Calculated properties

| compound | symmetry | system | method | remark | result | experiment |
|---|---|---|---|---|---|---|
| Nb$_4$Ta$_3$Zr | P4/mmm | Zr-site Hf ($\mathrm{Hf_{Zr}}$), substituted fraction x = 1/4 | HISS | - | density of states within about 0.4 eV of the Fermi level 1.164 states/eV per atom | - |
| (010) SnTl$_2$HgI$_4$ surface | C2/m | 7.0 Å slab | r2SCAN meta-GGA | - | ionization energy 5.45 eV | - |
| TlGaO2 | Ima2 | (010) surface, 12.0 Å film | DFT-LDA | - | electron affinity 3.03 eV | - |
| AlGaCu | P4/nmm | neutral Ga vacancy defect ($\mathrm{Vac_{Ga}}$), supercell size: 24 atoms | HSE06 hybrid DFT | - | density of states within about 0.4 eV of the Fermi level 0.291 states/eV per atom | - |
| stannite copper zinc germanium selenide | - | Ge-site Mn ($\mathrm{Mn_{Ge}}$), substituted fraction x = 1/4 | r2SCAN meta-GGA | - | lattice constant a 5.583 Å; lattice constant c 11.19 Å; mean distance from the doped site to its 4 nearest neighbours 2.449 Å; change in volume per atom 0.117 % | - |
| B3 beryllium telluride | - | - | r2SCAN50 | - | calculated widest gap near the Fermi level 4.975 eV; calculated gap between filled and empty levels 4.975 eV | band gap = 2.8 eV (zinc blende, 300 K, indirect, optical reflection) |
| SnAuPd | I4mm | - | HSE06 hybrid DFT | - | calculated band gap 0.00 eV | - |
| (101) theta-CuAl$_2$ surface | I4/mcm | 9.4 Å slab | r2SCAN meta-GGA | - | work function 4.63 eV | - |
| vanadium digermanide (VGe$_2$) | I4/mmm | neutral vanadium vacancy defect ($\mathrm{Va_{V}}$), 27-atom cell, V-rich growth conditions | r2SCAN+D3(BJ) | - | formation energy 3.26 eV | - |
| ordered Ba$_{0.5}$Ca$_{0.5}$As | P$\bar{6}$m2 | - | HSE06 hybrid DFT | - | bulk modulus 42 GPa | - |
| (001) MgCa$_2$O$_3$ surface | Immm | 14.6 Å slab | DFT (PBEsol) | - | electron affinity 1.20 eV | - |
| (010) ordered Mg$_{0.5}$Cd$_{0.5}$O surface | Pmmn | 4.5 Å slab | r2SCAN+D3(BJ) | - | surface energy 1.03 J/m2 | - |
| Sn3GeSi2 | Cm | (010) surface, 6.4 Å film, hydrogen-capped | DFT (PBEsol) | - | surface energy relative to the bulk and H2 molecules 0.292 J/m² | - |
| (110) ordered Cs$_{0.8}$K$_{0.2}$Au surface | P4/mmm | 8.8 Å slab | DFT (PBEsol) | - | ionization energy 3.40 eV | - |
| Pd$_7$Rh | Fm$\bar{3}$m | Rh-site Pt ($\mathrm{Pt_{Rh}}$), substituted fraction x = 1/4 | DFT (PBEsol) | - | density of states within about 0.4 eV of the Fermi level 1.685 states/eV per atom | - |
| (110) NiIrO$_4$ surface | I4$_1$md | 6.6 Å slab | PBEsol+DMFT | - | largest lasting moment of a d shell in the paramagnet 0.638 μB; largest instantaneous moment of a d shell 1.420 μB; mass enhancement of the quasiparticles 1.321 | - |
| (10$\bar{1}$0) In$_2$La$_6$Sb surface | P$\bar{6}$2m | 22.6 Å slab | r2SCAN meta-GGA | - | work function 2.89 eV | - |
| (110) VTiO$_4$ surface | C222$_1$ | 9.2 Å slab | DFT (PBEsol) | - | density of states within about 0.2 eV of the Fermi level 0.329 states/eV per atom; spin polarisation near the Fermi level 77.09 %; largest spin moment on one atom 1.088 μB | - |
| Hf3PtCu2Zn3 | P-62m | - | PET-MAD-S 1.6 (machine-learned potential) | doubtful: it relaxed to a cell whose proportions differ from the given one's by over 8% | lowest optical phonon at the zone centre (negative if imaginary) 91.41 cm⁻¹ | - |
| (110) Rh$_5$HfY$_4$ surface | P4/mmm | 9.4 Å slab | vdW-DF3-opt1 | - | work function 3.81 eV | - |
| Ga$_2$Pt$_4$Sr | P4$_2$/mnm | - | r2SCAN+SOC | - | density of states within about 0.4 eV of the Fermi level 0.375 states/eV per atom | - |
| (010) Cu$_3$Ba$_2$O$_5$ surface | Immm | 3.9 Å slab | HSE06 hybrid DFT | - | calculated band gap 0.00 eV | - |
| ordered Al$_{0.8}$In$_{0.2}$P$_{0.4}$Sb$_{0.6}$ | Imm2 | - | PET-OMat-S (machine-learned potential) | - | longitudinal speed of sound in a polycrystal 4.941 km/s; transverse speed of sound in a polycrystal 2.787 km/s; elastic Debye temperature 307.1 K | - |
| MgBi2O4 | C2/m | (010) surface, 6.7 Å film | HSE06 hybrid DFT | - | calculated band gap 3.39 eV | - |